Calculated properties

Q: What does r²SCAN+D3(BJ) give for ScAs3Se6 (R3m)?
A: The mass per unit volume is 5.340 g/cm3, the average distance from each atom to its closest neighbor is 2.643 Å, the cell parameter a is 3.786 Å, the c-axis lattice parameter is 55.89 Å and the ⟨dNN⟩ (As site, 6-fold coordination) is 2.713 Å.

Q: What does DFT-PBEsol give for Ba3CaP4As4 (Cm)?
A: The mass per unit volume is 4.850 g/cm3, the average distance from each atom to its closest neighbor is 2.612 Å, the cell parameter a is 9.709 Å, the lattice constant b is 7.565 Å, the c-axis lattice parameter is 9.026 Å and the lattice angle β of the conventional cell is 115.2 deg.

Q: What does DFT-r2SCAN give for cubic SrCaAl4O8 (F-43m)?
A: The mass per unit volume is 3.857 g/cm3, the average distance from each atom to its closest neighbor is 1.993 Å, the cell parameter a is 8.555 Å and the ⟨dNN⟩ (Al site, 6-fold coordination) is 1.968 Å.

Q: What does DFT-r2SCAN give for SrCoF6 (R-3m)?
A: The mass per unit volume is 4.292 g/cm3, the average distance from each atom to its closest neighbor is 1.946 Å, the cell parameter a is 7.131 Å, the c-axis lattice parameter is 6.866 Å and the ⟨dNN⟩ (Sr site, 12-fold coordination) is 2.696 Å.

Q: What does DFT-r2SCAN give for Cs3KSe2 (P-4m2)?
A: The mass per unit volume is 3.470 g/cm3, the average distance from each atom to its closest neighbor is 3.574 Å, the cell parameter a is 5.865 Å, the c-axis lattice parameter is 8.286 Å and the ⟨dNN⟩ (Se site, 8-fold coordination) is 3.591 Å.

Q: What does DFT-r2SCAN give for HfV2N3 (P-6m2)?
A: The mass per unit volume is 9.356 g/cm3, the average distance from each atom to its closest neighbor is 2.101 Å, the cell parameter a is 2.890 Å, the c-axis lattice parameter is 15.82 Å and the ⟨dNN⟩ (V site, 6-fold coordination) is 2.085 Å.

Task: estimate the DFT-r2SCAN result for rhombohedral Mg2Zn3S2Se3 (R3m).
Answer: mass per unit volume 3.985 g/cm3, average distance from each atom to its closest neighbor 2.425 Å, cell parameter a 4.003 Å, c-axis lattice parameter 49.18 Å and ⟨dNN⟩ (Mg site, 4-fold coordination) 2.486 Å

Q: What does DFT-HSE06 give for tetragonal CuBiS2 (I-42d)?
A: The mass per unit volume is 5.655 g/cm3, the average distance from each atom to its closest neighbor is 2.448 Å, the cell parameter a is 5.793 Å, the c-axis lattice parameter is 11.78 Å and the ⟨dNN⟩ (Bi site, 4-fold coordination) is 2.709 Å.
Experiment gives CuBiS2 (emplectite, Pnma) a density of 6.38 g/cm³ (298 K).

Task: estimate the DFT-r2SCAN result for monoclinic Cd2Hg2SeSTe2 (Pm).
Answer: mass per unit volume 6.590 g/cm3, average distance from each atom to its closest neighbor 2.663 Å, cell parameter a 6.257 Å, lattice constant b 4.471 Å, c-axis lattice parameter 8.937 Å and lattice angle β of the conventional cell 90.14 deg

Q: What does DFT-r2SCAN give for tetragonal Cr4Ga (I4/m)?
A: The mass per unit volume is 7.820 g/cm3, the average distance from each atom to its closest neighbor is 2.449 Å, the cell parameter a is 6.390 Å, the c-axis lattice parameter is 2.888 Å and the ⟨dNN⟩ (Ga site, 14-fold coordination) is 2.666 Å.

Task: estimate the DFT-r2SCAN result for monoclinic In2PbGeI4Br2 (Cm).
Answer: mass per unit volume 4.973 g/cm3, average distance from each atom to its closest neighbor 2.999 Å, cell parameter a 15.11 Å, lattice constant b 4.471 Å, c-axis lattice parameter 11.99 Å and lattice angle β of the conventional cell 104.1 deg

Task: estimate the DFT-r2SCAN result for KNa2InCl6 (R-3).
Answer: mass per unit volume 2.446 g/cm3, average distance from each atom to its closest neighbor 2.640 Å, cell parameter a 7.295 Å, c-axis lattice parameter 18.23 Å and ⟨dNN⟩ (Na site, 9-fold coordination) 3.250 Å

Q: What does DFT-r2SCAN give for cubic Zr3Sb (Pm-3m)?
A: The mass per unit volume is 7.435 g/cm3, the average distance from each atom to its closest neighbor is 3.149 Å, the cell parameter a is 4.453 Å and the ⟨dNN⟩ (Zr site, 12-fold coordination) is 3.149 Å.

Q: What does DFT-r2SCAN give for A15 V3Ir (Pm-3n) (-3% uniaxial strain along [001])?
A: The mass per unit volume is 10.82 g/cm3, the average distance from each atom to its closest neighbor is 2.417 Å, the minimum first-shell coordination distance d_min of Ir is 2.603 Å, the longest Ir bond length in the first coordination shell is 2.674 Å and the average transverse strain is 0.729 %.

Q: What does DFT-r2SCAN give for tetragonal PtRh3Cu2Al6 (I4mm)?
A: The mass per unit volume is 8.240 g/cm3, the average distance from each atom to its closest neighbor is 2.566 Å, the cell parameter a is 4.195 Å, the c-axis lattice parameter is 18.16 Å, the average bond length from Rh to its 8 closest atoms is 2.589 Å and the average bond length from Pt to its 8 closest atoms is 2.613 Å.

Q: What does DFT-PBEsol give for orthorhombic Li4ZnCuAl2 (Cmmm)?
A: The mass per unit volume is 3.016 g/cm3, the average distance from each atom to its closest neighbor is 2.595 Å, the cell parameter a is 5.220 Å, the lattice constant b is 8.522 Å, the c-axis lattice parameter is 5.214 Å and the ⟨dNN⟩ (Li site, 12-fold coordination) is 2.748 Å.

Task: estimate the DFT-r2SCAN result for TiRuPdGa (I-4m2).
Answer: mass per unit volume 9.428 g/cm3, average distance from each atom to its closest neighbor 2.663 Å, cell parameter a 4.118 Å, c-axis lattice parameter 6.752 Å and ⟨dNN⟩ (Ti site, 12-fold coordination) 2.746 Å

Task: estimate the DFT-r2SCAN result for monoclinic Ba3Sr3O2Se4 (C2).
Answer: mass per unit volume 4.947 g/cm3, average distance from each atom to its closest neighbor 2.918 Å, cell parameter a 7.499 Å, lattice constant b 13.07 Å, c-axis lattice parameter 7.490 Å and lattice angle β of the conventional cell 110.8 deg

Task: estimate the DFT-r2SCAN result for cubic Hf3InN (Pm-3m).
Answer: mass per unit volume 12.49 g/cm3, average distance from each atom to its closest neighbor 2.411 Å, cell parameter a 4.453 Å and ⟨dNN⟩ (Hf site, 2-fold coordination) 2.226 Å

Q: What does DFT-r2SCAN give for cubic Ba2SnPbO6 (Fm-3m)?
A: The mass per unit volume is 7.748 g/cm3, the average distance from each atom to its closest neighbor is 2.251 Å, the cell parameter a is 8.421 Å, the average bond length from Sn to its 6 closest atoms is 2.057 Å and the average bond length from Pb to its 6 closest atoms is 2.154 Å.

Task: estimate the DFT-HSE06 result for rhombohedral MgAl4As4Se (R3m).
Answer: mass per unit volume 3.602 g/cm3, average distance from each atom to its closest neighbor 2.464 Å, cell parameter a 4.038 Å, c-axis lattice parameter 50.03 Å and ⟨dNN⟩ (Mg site, 4-fold coordination) 2.568 Å

Q: What does DFT-r2SCAN give for hexagonal Cu5In (P-6m2)?
A: The mass per unit volume is 8.832 g/cm3, the average distance from each atom to its closest neighbor is 2.545 Å, the cell parameter a is 2.753 Å, the c-axis lattice parameter is 12.39 Å and the ⟨dNN⟩ (Cu site, 12-fold coordination) is 2.660 Å.

Task: estimate the DFT-r2SCAN result for orthorhombic Zr2AgIn (Pmmm).
Answer: mass per unit volume 8.067 g/cm3, average distance from each atom to its closest neighbor 2.948 Å, cell parameter a 3.245 Å, lattice constant b 4.326 Å, c-axis lattice parameter 5.941 Å and ⟨dNN⟩ (Ag site, 12-fold coordination) 3.085 Å

Task: estimate the r²SCAN+rVV10 result for hexagonal TiWS2Te2 (P-6m2).
Answer: mass per unit volume 6.851 g/cm3, average distance from each atom to its closest neighbor 2.591 Å, cell parameter a 3.441 Å, c-axis lattice parameter 13.03 Å and ⟨dNN⟩ (W site, 6-fold coordination) 2.710 Å